Relaxed structures from a DFT study of As on O's site at the threading mixed (a+c) dislocation in ZnO (P63mc)

They can include metastable forms and reference structures, such as a clean host or a free molecule. Learned potentials proposed many of the starting structures, and made any amorphous part.

The defect in the dipole's cell (AsO335Zn336, charge -1), relaxed in r2SCAN:
672
Lattice="19.4025 -19.5811 2.2742 19.1206 19.5811 -3.3933 0 0 10.4225" pbc="T T T"
O 13.839 12.166 -2.156
O 21.895 9.307 -1.95
O 23.555 12.129 -1.971
O 17.085 12.115 -1.944
O 20.344 12.106 -1.892
Zn 28.363 7.495 -1.774
O 18.922 14.91 -1.76
O 22.148 14.923 -1.783
O 15.635 15.021 -1.825
Zn 13.817 10.236 -1.619
Zn 26.733 10.252 -1.609
O 20.895 17.713 -1.559
Zn 15.413 7.331 -1.496
O 17.702 17.732 -1.529
Zn 26.883 4.757 -1.388
Zn 25.154 7.492 -1.432
Zn 17.018 10.206 -1.385
Zn 23.515 10.261 -1.377
Zn 15.448 13.08 -1.378
Zn 25.186 13.056 -1.388
Zn 18.689 7.414 -1.3
Zn 21.945 7.461 -1.279
Zn 20.277 10.226 -1.305
Zn 21.962 13.037 -1.253
Zn 23.72 4.699 -1.164
Zn 18.714 13.01 -1.245
Zn 28.881 2.115 -1.083
Zn 20.505 4.667 -1.114
Zn 17.318 15.836 -1.092
Zn 20.544 15.824 -1.076
Zn 32.548 1.295 -0.952
Zn 35.749 0.903 -0.931
Zn 22.531 1.912 -0.863
Zn 25.705 1.966 -0.946
Zn 30.636 -0.482 -0.757
Zn 19.319 18.63 -0.826
O 32.911 4.771 -0.671
Zn 24.464 -0.868 -0.574
Zn 27.541 -0.71 -0.574
O 8.452 1.93 -0.504
O 11.65 1.874 -0.531
Zn 34.6 3.761 -0.422
O 7.218 4.692 -0.276
Zn 26.487 -3.64 -0.217
Zn 13.01 0.55 -0.221
O 10.549 4.606 -0.118
O 9.026 7.452 -0.077
Zn 6.851 0.924 0.031
Zn 10.03 0.867 0.007
O 29.879 4.773 0.013
Zn 17.024 -3.75 0.14
Zn 3.654 0.913 0.062
O 10.697 10.277 0.074
O 12.307 7.356 0.186
O 28.267 7.535 0.191
Zn 5.585 3.726 0.263
Zn 8.833 3.701 0.318
Zn 31.578 3.982 0.417
O 13.956 4.383 0.355
Zn 7.357 6.526 0.442
O 13.889 10.246 0.375
O 26.664 10.295 0.359
As 31.295 -4.061 0.519
Zn 12.126 3.557 0.519
O 15.477 7.332 0.501
O 25.119 7.488 0.536
Zn 31.575 -6.467 0.597
O 12.351 -4.728 0.645
O 26.852 4.711 0.579
Zn 10.593 6.446 0.615
Zn 29.941 6.634 0.61
O 17.062 10.217 0.603
O 23.485 10.284 0.596
O 15.536 13.1 0.614
O 25.127 13.112 0.585
Zn 15.579 -6.576 0.685
O 18.72 7.397 0.686
O 21.948 7.446 0.697
O 20.283 10.24 0.675
O 18.735 13.052 0.739
O 21.94 13.08 0.724
O 10.746 -7.489 0.806
O 33.95 -1.624 0.78
O 17.248 4.533 0.774
O 23.74 4.647 0.81
Zn 12.236 9.241 0.823
Zn 28.336 9.384 0.814
O 28.968 1.968 0.896
O 20.529 4.618 0.87
O 17.332 15.89 0.896
O 20.524 15.884 0.906
Zn 14.05 -3.908 1.045
O 32.571 1.373 1.021
O 25.789 1.851 1.035
Zn 13.829 6.299 0.95
O 35.784 1.049 1.051
O 19.371 1.822 1.146
O 22.578 1.844 1.119
Zn 28.491 3.846 1.134
Zn 26.775 6.601 1.072
Zn 15.424 9.219 1.113
Zn 25.126 9.352 1.132
Zn 13.883 12.097 1.052
O 7.592 -7.468 1.195
Zn 12.428 -6.59 1.225
O 9.299 -4.695 1.22
Zn 33.564 -3.492 1.215
O 30.635 -0.581 1.179
O 16.162 1.702 1.174
O 19.268 18.691 1.15
Zn 17.084 6.449 1.265
Zn 23.58 6.539 1.314
Zn 18.667 9.281 1.278
Zn 21.914 9.321 1.286
Zn 17.102 12.074 1.273
Zn 20.351 12.092 1.339
Zn 23.572 12.126 1.268
Zn 10.821 -9.341 1.404
O 24.544 -0.958 1.404
O 27.73 -0.945 1.377
Zn 15.58 3.609 1.356
Zn 25.366 3.744 1.447
Zn 20.348 6.516 1.376
Zn 15.711 14.894 1.407
O 6.205 -4.64 1.49
O 11.325 -1.959 1.52
O 14.915 -1.4 1.542
O 18.117 -1.03 1.541
O 21.338 -0.966 1.464
Zn 35.599 -0.854 1.507
Zn 18.899 3.716 1.546
O 34.526 3.893 1.533
Zn 18.93 14.873 1.472
Zn 22.145 14.898 1.453
Zn 32.516 -0.606 1.591
Zn 22.158 3.734 1.559
Zn 9.254 -6.579 1.712
O 23.367 -3.751 1.746
O 8.167 -1.832 1.671
O 12.966 0.572 1.734
Zn 27.461 1.01 1.732
Zn 17.684 17.668 1.71
Zn 20.876 17.675 1.677
Zn 10.95 -3.848 1.771
O 20.138 -3.764 1.841
O 26.679 -3.76 1.773
O 4.972 -1.839 1.778
Zn 24.206 0.953 1.814
Zn 30.698 1.534 1.763
Zn 34.228 1.979 1.838
Zn 17.82 0.897 1.913
Zn 20.992 0.942 1.871
O 23.358 -14.885 1.976
O 21.913 -6.547 2.013
O 25.162 -6.537 1.965
O 10.048 0.942 1.978
O 3.68 0.957 2.041
O 6.88 0.975 2.009
O 20.142 -14.888 2.06
O 21.903 -12.113 2.121
O 25.149 -12.1 2.086
O 23.575 -9.324 2.091
O 26.842 -9.305 2.132
O 28.461 -6.479 2.099
O 16.968 -3.89 2.1
O 30.237 -3.762 2.106
Zn 7.829 -3.721 2.104
Zn 26.157 -1.848 2.118
Zn 29.432 -1.776 2.062
Zn 14.851 0.616 2.097
O 20.346 -9.341 2.208
O 18.698 -6.595 2.22
Zn 22.958 -1.85 2.169
O 5.609 3.772 2.245
O 16.984 -14.827 2.265
O 18.695 -12.09 2.299
Zn 4.64 -3.726 2.259
Zn 19.763 -1.863 2.25
Zn 13.043 -1.463 2.339
O 31.379 3.69 2.269
O 8.876 3.769 2.307
Zn 19.852 -18.693 2.393
Zn 25.004 -4.63 2.439
Zn 16.584 -1.98 2.361
Zn 9.827 -0.981 2.354
O 7.378 6.563 2.424
O 17.118 -9.33 2.489
Zn 21.775 -4.645 2.497
Zn 3.382 -0.938 2.517
Zn 6.594 -0.927 2.451
O 12.208 3.66 2.522
Zn 21.77 -15.877 2.572
O 15.488 -12.075 2.634
O 15.492 -6.548 2.649
Zn 28.346 -4.571 2.551
Zn 33.051 4.663 2.586
O 10.636 6.486 2.602
O 29.855 6.545 2.577
Zn 18.587 -15.896 2.696
Zn 23.537 -13.057 2.688
Zn 25.205 -10.235 2.725
Zn 23.55 -7.438 2.655
Zn 26.794 -7.404 2.667
O 31.733 -6.432 2.668
Zn 18.636 -4.696 2.695
Zn 11.734 1.728 2.688
Zn 5.29 1.878 2.729
Zn 8.495 1.864 2.729
Zn 20.328 -13.071 2.791
Zn 21.988 -10.261 2.772
Zn 28.43 -10.257 2.84
Zn 20.359 -7.468 2.785
Zn 2.091 1.86 2.772
O 12.282 9.256 2.82
O 28.263 9.328 2.78
O 13.921 -9.306 2.909
Zn 30.027 -7.414 2.938
O 13.849 -3.668 2.903
Zn 7.238 4.663 2.95
Zn 17.156 -13.035 3.043
Zn 18.786 -10.251 2.969
O 13.883 6.304 2.953
O 26.701 6.526 3.04
O 12.313 -12.046 3.107
Zn 17.169 -7.466 3.089
O 28.36 3.702 3.103
Zn 10.535 4.563 3.094
Zn 9 7.444 3.142
O 15.455 9.222 3.108
O 25.083 9.318 3.101
O 13.9 12.146 3.051
O 12.335 -6.507 3.193
Zn 15.506 -4.66 3.196
O 33.543 -3.573 3.195
Zn 30.039 4.716 3.25
O 23.559 12.126 3.24
Zn 15.597 -10.241 3.319
O 17.116 6.417 3.254
O 23.538 6.488 3.287
O 18.681 9.27 3.261
O 21.9 9.3 3.261
Zn 10.641 10.261 3.293
O 17.113 12.096 3.265
O 20.355 12.101 3.319
O 10.734 -9.279 3.37
Zn 31.851 -4.585 3.355
O 15.646 3.53 3.361
O 25.287 3.664 3.417
O 20.343 6.476 3.355
Zn 12.243 7.343 3.394
Zn 28.361 7.492 3.436
O 22.15 14.923 3.43
O 15.672 14.962 3.4
Zn 13.993 -12.988 3.474
O 35.527 -0.827 3.479
O 18.906 3.65 3.534
O 22.121 3.663 3.538
Zn 13.842 4.382 3.538
O 18.926 14.908 3.458
Zn 14.009 -7.465 3.558
O 32.469 -0.588 3.555
Zn 13.825 10.228 3.613
Zn 26.733 10.25 3.602
O 9.166 -6.506 3.679
O 10.807 -3.712 3.734
O 27.359 0.928 3.706
O 30.617 1.338 3.721
Zn 15.415 7.324 3.719
O 17.678 17.717 3.693
O 20.887 17.712 3.658
Zn 12.411 -10.211 3.771
O 20.942 0.863 3.848
O 24.133 0.867 3.792
O 34.23 2.095 3.813
Zn 26.887 4.743 3.822
Zn 25.157 7.485 3.779
Zn 17.03 10.192 3.83
Zn 23.519 10.258 3.835
Zn 25.189 13.055 3.824
Zn 12.519 -4.676 3.895
O 17.777 0.823 3.888
Zn 18.694 7.406 3.914
Zn 21.95 7.454 3.932
Zn 20.283 10.221 3.908
Zn 15.484 13.035 3.867
Zn 33.888 -1.78 4.015
Zn 17.21 4.587 3.986
Zn 23.731 4.684 4.043
Zn 18.729 13.005 3.969
Zn 21.969 13.035 3.961
Zn 10.845 -7.449 4.053
O 7.739 -3.64 4.075
O 22.901 -1.926 4.145
O 26.092 -1.923 4.087
O 29.306 -1.906 4.056
O 14.771 0.563 4.056
Zn 20.512 4.659 4.097
Zn 17.318 15.82 4.147
Zn 20.547 15.822 4.142
O 4.586 -3.661 4.235
O 19.705 -1.941 4.226
Zn 25.737 1.923 4.249
Zn 28.892 2.099 4.152
O 16.583 -2.11 4.336
O 12.956 -1.331 4.301
O 9.734 -0.889 4.339
Zn 35.771 0.945 4.293
Zn 32.539 1.297 4.278
Zn 22.547 1.9 4.346
O 19.875 -18.633 4.374
Zn 7.637 -7.459 4.441
O 24.941 -4.682 4.418
O 6.52 -0.852 4.43
Zn 30.666 -0.554 4.37
Zn 16.147 1.842 4.385
Zn 19.349 1.896 4.372
Zn 19.3 18.624 4.383
Zn 9.335 -4.725 4.469
O 21.699 -4.697 4.47
O 3.326 -0.874 4.495
Zn 27.666 -0.834 4.529
O 32.923 4.796 4.537
O 21.78 -15.83 4.551
O 23.514 -7.454 4.632
O 28.3 -4.604 4.561
Zn 24.503 -0.887 4.64
O 18.579 -15.814 4.67
O 23.536 -13.024 4.665
O 21.957 -10.248 4.745
O 25.201 -10.224 4.705
O 26.785 -7.424 4.658
O 18.531 -4.761 4.66
Zn 6.207 -4.663 4.731
Zn 21.311 -0.893 4.69
O 2.04 1.912 4.748
O 5.244 1.931 4.707
O 8.456 1.93 4.707
O 11.653 1.874 4.68
O 20.306 -13.031 4.764
O 28.457 -10.24 4.827
O 20.29 -7.487 4.754
Zn 11.247 -2.084 4.763
Zn 14.887 -1.314 4.773
Zn 18.1 -0.918 4.764
Zn 34.598 3.772 4.785
O 18.728 -10.244 4.937
O 30.068 -7.419 4.937
Zn 26.553 -3.665 4.927
Zn 8.133 -1.884 4.903
O 7.221 4.69 4.934
O 17.102 -12.992 5.007
Zn 23.322 -3.688 4.96
Zn 4.948 -1.877 5.012
Zn 13.012 0.548 4.99
Zn 18.312 -17.707 5.137
O 17.071 -7.505 5.055
Zn 20.131 -3.682 5.071
O 10.551 4.607 5.093
O 9.025 7.448 5.132
Zn 23.401 -14.913 5.21
Zn 21.913 -6.493 5.248
Zn 25.132 -6.488 5.202
O 15.341 -4.769 5.15
Zn 29.839 -3.534 5.197
Zn 6.856 0.923 5.242
Zn 10.033 0.866 5.218
O 29.863 4.799 5.212
Zn 20.212 -14.918 5.3
Zn 25.156 -12.102 5.316
O 15.511 -10.262 5.284
Zn 23.581 -9.298 5.323
Zn 28.378 -6.472 5.304
Zn 3.661 0.913 5.274
O 10.686 10.275 5.284
O 13.891 -13.03 5.437
Zn 21.942 -12.114 5.36
Zn 20.382 -9.316 5.45
Zn 26.812 -9.287 5.352
O 31.681 -4.433 5.352
Zn 17.029 -3.752 5.35
O 12.305 7.364 5.396
O 28.261 7.548 5.401
Zn 17.078 -14.881 5.513
Zn 18.764 -12.104 5.544
O 13.897 -7.514 5.521
Zn 18.735 -6.539 5.464
Zn 5.588 3.725 5.474
Zn 8.836 3.701 5.529
Zn 31.573 4.048 5.617
O 13.956 4.39 5.566
O 13.859 10.295 5.605
O 26.659 10.302 5.57
O 12.32 -10.258 5.735
Zn 17.185 -9.338 5.732
Zn 31.622 -6.483 5.706
Zn 12.128 3.558 5.73
Zn 7.358 6.522 5.653
O 15.469 7.352 5.716
O 25.112 7.498 5.746
O 26.846 4.728 5.787
Zn 10.594 6.447 5.825
Zn 29.936 6.655 5.824
O 17.049 10.236 5.817
O 23.478 10.29 5.807
O 25.12 13.116 5.796
Zn 15.578 -12.121 5.877
Zn 15.579 -6.575 5.896
O 12.352 -4.727 5.856
O 18.713 7.408 5.898
O 21.94 7.455 5.907
O 20.274 10.249 5.887
O 15.479 13.115 5.853
O 21.927 13.084 5.937
O 10.747 -7.489 6.017
O 33.864 -1.718 6.007
O 17.243 4.542 5.986
O 23.725 4.663 6.016
Zn 12.227 9.248 6.037
Zn 28.333 9.395 6.027
O 18.71 13.057 5.952
O 28.966 1.995 6.123
O 20.522 4.627 6.08
O 17.238 15.878 6.128
O 20.489 15.881 6.122
Zn 14.008 -9.352 6.155
Zn 33.476 -3.626 6.2
O 32.593 1.353 6.248
O 25.752 1.888 6.228
Zn 13.827 6.307 6.162
Zn 14.052 -3.907 6.255
O 30.644 -0.539 6.312
O 35.78 1.004 6.274
O 22.562 1.856 6.327
Zn 28.49 3.874 6.348
Zn 26.771 6.614 6.283
Zn 15.402 9.248 6.319
Zn 25.12 9.36 6.344
Zn 13.781 12.177 6.26
Zn 12.418 -12.102 6.354
O 7.593 -7.47 6.406
Zn 12.428 -6.59 6.436
O 9.3 -4.695 6.431
O 16.157 1.706 6.385
O 19.363 1.829 6.356
O 19.235 18.684 6.359
O 27.595 -0.851 6.489
Zn 17.076 6.461 6.475
Zn 23.573 6.551 6.524
Zn 18.654 9.294 6.489
Zn 21.905 9.329 6.497
Zn 17.064 12.097 6.489
Zn 23.563 12.132 6.48
Zn 10.82 -9.342 6.614
O 24.503 -0.938 6.617
Zn 15.578 3.613 6.566
Zn 20.341 6.525 6.586
Zn 20.332 12.102 6.55
Zn 15.531 14.949 6.589
O 6.206 -4.641 6.701
O 11.323 -1.959 6.731
O 21.316 -0.958 6.672
Zn 35.537 -0.908 6.713
Zn 25.352 3.77 6.652
O 34.531 3.889 6.741
Zn 18.873 14.884 6.679
Zn 22.122 14.905 6.663
O 14.912 -1.399 6.752
O 18.108 -1.026 6.751
Zn 32.492 -0.611 6.832
Zn 18.893 3.723 6.755
Zn 22.15 3.743 6.768
Zn 9.255 -6.58 6.923
O 23.314 -3.746 6.943
O 26.517 -3.717 6.913
O 8.166 -1.832 6.882
O 12.964 0.571 6.945
Zn 27.412 1.068 6.922
Zn 17.638 17.668 6.911
Zn 20.853 17.676 6.884
Zn 10.952 -3.849 6.983
O 20.119 -3.76 7.049
O 4.969 -1.839 6.991
Zn 24.189 0.97 7.022
Zn 30.716 1.575 6.967
Zn 34.245 1.976 7.045
O 18.256 -17.65 7.112
Zn 17.815 0.9 7.123
Zn 20.982 0.948 7.08
O 23.361 -14.887 7.186
O 21.904 -6.548 7.224
O 25.149 -6.535 7.186
Zn 29.282 -1.533 7.163
O 10.047 0.942 7.189
O 6.879 0.974 7.221
O 20.149 -14.882 7.271
O 21.905 -12.113 7.332
O 25.146 -12.109 7.296
O 23.572 -9.328 7.3
O 26.826 -9.326 7.338
O 28.407 -6.539 7.297
O 16.96 -3.888 7.31
Zn 7.83 -3.721 7.316
O 29.77 -3.586 7.282
Zn 26.116 -1.812 7.341
Zn 14.849 0.617 7.308
O 3.678 0.955 7.254
O 20.344 -9.342 7.419
O 18.695 -6.594 7.43
Zn 22.93 -1.848 7.374
O 16.989 -14.823 7.478
O 18.697 -12.089 7.51
Zn 4.642 -3.727 7.472
Zn 19.75 -1.861 7.461
O 31.378 3.702 7.454
O 5.607 3.771 7.457
O 8.875 3.767 7.518
Zn 19.863 -18.686 7.606
Zn 28.052 -4.66 7.636
Zn 16.579 -1.978 7.573
Zn 13.042 -1.463 7.551
Zn 9.826 -0.982 7.566
O 7.375 6.559 7.635
O 17.119 -9.327 7.699
O 31.641 -6.383 7.715
Zn 21.743 -4.648 7.711
Zn 24.92 -4.629 7.661
Zn 3.377 -0.939 7.729
Zn 6.593 -0.927 7.663
O 12.209 3.659 7.733
Zn 21.774 -15.876 7.785
O 15.493 -12.066 7.843
Zn 31.505 -4.44 7.806
Zn 33.059 4.653 7.801
O 10.634 6.482 7.813
O 29.857 6.547 7.789
Zn 18.595 -15.881 7.913
Zn 23.535 -13.061 7.901
Zn 25.193 -10.249 7.941
Zn 23.535 -7.445 7.865
Zn 26.752 -7.446 7.912
O 15.49 -6.546 7.86
Zn 18.624 -4.696 7.908
Zn 11.732 1.728 7.899
Zn 5.288 1.877 7.941
Zn 8.494 1.863 7.94
Zn 20.33 -13.067 8.003
Zn 21.984 -10.263 7.985
Zn 20.352 -7.471 7.998
Zn 2.087 1.856 7.984
O 12.274 9.249 8.032
O 28.263 9.331 7.993
Zn 28.423 -10.263 8.05
O 13.921 -9.302 8.12
O 13.845 -3.666 8.113
Zn 18.785 -10.25 8.181
Zn 29.993 -7.416 8.156
O 33.277 -3.64 8.24
Zn 7.236 4.66 8.162
O 13.883 6.304 8.164
Zn 17.157 -13.03 8.253
O 12.314 -12.038 8.319
Zn 17.167 -7.465 8.301
O 28.362 3.733 8.313
Zn 10.535 4.56 8.305
O 26.699 6.538 8.251
O 15.45 9.229 8.312
O 25.081 9.324 8.312
O 12.333 -6.504 8.404
Zn 15.501 -4.659 8.408
Zn 8.997 7.436 8.355
Zn 15.598 -10.234 8.531
Zn 30.052 4.72 8.472
O 17.113 6.421 8.463
O 23.533 6.499 8.498
O 18.671 9.28 8.472
Zn 10.629 10.252 8.5
O 10.732 -9.274 8.581
O 15.646 3.532 8.572
O 25.276 3.693 8.625
O 20.338 6.482 8.566
Zn 12.241 7.339 8.607
Zn 14 -12.967 8.69
O 35.445 -0.876 8.681
O 18.903 3.654 8.744
O 22.116 3.673 8.749
Zn 13.842 4.383 8.749
Zn 14.007 -7.461 8.769
O 32.413 -0.606 8.789
O 9.162 -6.503 8.89
O 10.803 -3.71 8.945
O 27.311 0.995 8.907
O 30.629 1.393 8.935
Zn 12.41 -10.202 8.982
O 24.119 0.887 9.005
O 34.236 2.088 9.019
Zn 12.516 -4.673 9.107
O 29.136 -1.539 9.105
O 17.773 0.825 9.099
O 20.935 0.868 9.059
Zn 33.787 -1.864 9.213
Zn 17.207 4.592 9.196
Zn 10.843 -7.444 9.264
O 7.732 -3.638 9.287
O 26.065 -1.897 9.322
O 14.769 0.564 9.268
O 4.571 -3.66 9.448
O 19.697 -1.939 9.439
O 22.88 -1.922 9.354
Zn 29.593 -3.352 9.475
O 16.579 -2.109 9.548
O 12.953 -1.329 9.513
O 19.872 -18.639 9.586
O 24.904 -4.671 9.643
O 28.112 -4.608 9.649
O 6.513 -0.852 9.642
O 9.73 -0.889 9.551
Zn 16.144 1.845 9.597
Zn 19.343 1.901 9.584
Zn 7.632 -7.453 9.654
Zn 9.33 -4.722 9.681
O 21.685 -4.698 9.686
O 3.311 -0.876 9.706
O 21.778 -15.833 9.764
O 23.512 -7.456 9.841
O 18.577 -15.829 9.887
O 23.536 -13.024 9.878
O 25.202 -10.221 9.921
O 26.796 -7.415 9.894
O 18.525 -4.762 9.874
Zn 6.197 -4.659 9.943
Zn 21.297 -0.886 9.905
O 5.238 1.932 9.919
O 20.305 -13.035 9.977
O 28.446 -10.254 10.036
O 21.957 -10.249 9.958
O 20.288 -7.488 9.966
Zn 11.244 -2.082 9.974
Zn 14.884 -1.313 9.986
Zn 18.093 -0.914 9.977
O 2.03 1.909 9.96
O 18.728 -10.245 10.149
O 30.048 -7.445 10.147
Zn 8.128 -1.883 10.114
O 17.102 -12.994 10.217
Zn 23.293 -3.677 10.186
Zn 4.937 -1.875 10.222
O 17.07 -7.507 10.267
Zn 20.121 -3.68 10.287
Zn 18.304 -17.725 10.351
Zn 23.4 -14.914 10.422
Zn 25.131 -6.485 10.406
O 15.339 -4.77 10.362
Zn 20.209 -14.922 10.513
Zn 25.156 -12.101 10.529
O 15.511 -10.265 10.496
Zn 23.58 -9.298 10.538
Zn 21.913 -6.495 10.46
Zn 28.394 -6.404 10.518
Zn 21.941 -12.116 10.572
Zn 26.816 -9.282 10.569
Zn 17.08 -14.882 10.724
O 13.893 -13.036 10.652
Zn 20.381 -9.318 10.662
O 13.897 -7.514 10.733
Zn 18.733 -6.54 10.676
Zn 18.764 -12.105 10.756
O 12.32 -10.258 10.946
Zn 17.185 -9.339 10.945
Zn 15.579 -12.124 11.092
Zn 14.008 -9.352 11.367
Zn 12.421 -12.101 11.565
O 18.236 -17.67 12.324
